Task: estimate the r²SCAN molecular dynamics result for the recoil ejection of SiO from the surface of Si0.5Ge0.5(100)-(2×1), with one H on each dimer atom, then modified (added O: 13.1 per nm²) (kick along the outward normal to the group SiO as a whole with ligands that it shared with its neighbours, which has 3 Si-O and 1 O-Si bonds to the surface and whose Si lies 4.83 Å below the highest atom, 1.22 nm² cell at 0 K, one trajectory after a recoil of 22.4 eV).
Answer: magnetic moment within the SiO's atomic spheres (at 5.53 fs) 0.00 μB, magnetic moment within the SiO's atomic spheres (at 11.58 fs) 0.00 μB, magnetic moment within the SiO's atomic spheres (at 18.76 fs) 0.34 μB, magnetic moment within the SiO's atomic spheres (at 28.63 fs) 0.18 μB, magnetic moment within the SiO's atomic spheres (at 38.99 fs) 0.05 μB and magnetic moment within the SiO's atomic spheres (at 50.54 fs) 0.06 μB